Calculated properties

We ran PBEsol on HSE06 geometries on F on O's site next to a vacancy of Al in α-Al2O3 in R-3c (charge 0, spin 1, about C1 symmetry, nucleus: Al with 6 O at 1.85 to 1.99 Å, 1.86 Å from the atom with the most spin) (remark: the isotropic part lacks core polarization) and found that its isotropic ²⁷Al hyperfine coupling a is -8.23 MHz and its axial ²⁷Al hyperfine coupling b (A∥ = a + 2b) is 0.51 MHz.
When magnesium substituting for aluminum (MgAl) in wurtzite AlN (charge 0, spin 1/2, about C3v symmetry, nucleus: Al with 4 N at 1.89 to 1.90 Å, 4.24 Å from the atom with the most spin, mean of 6 alike) is calculated with r²SCAN on HSE06 geometries (remark: the isotropic part lacks core polarization), the isotropic ²⁷Al hyperfine coupling a is -1.75 MHz and the axial ²⁷Al hyperfine coupling b (A∥ = a + 2b) is 0.49 MHz.